Computed values

When Sn3S2Se4 in P-3m1 (+1.5% biaxial strain parallel to (0001)) is calculated with PET-OMAD-S+D3(BJ) (machine-learned potential) (remark: doubtful: it relaxed to a cell whose proportions differ from the given one's by over 8%), the strain energy E_s is 3.162 meV per atom and the mean in-plane normal stress in the tension-positive convention is 1.424 GPa.

We ran r²SCAN+D3(BJ)-ATM on Ca4TeSF4 in C2/m (remark: doubtful) and found that its harmonic average of the effective mass of holes over crystal directions is 0.661 m_e.

When AgRbTe in P4/nmm is calculated with TPSSh, the average volume per atom is 33.3 A^3/atom.

We ran PBEsol on AlInMgTe4 in I-4 and found that its average volume per atom is 32.9 A^3/atom.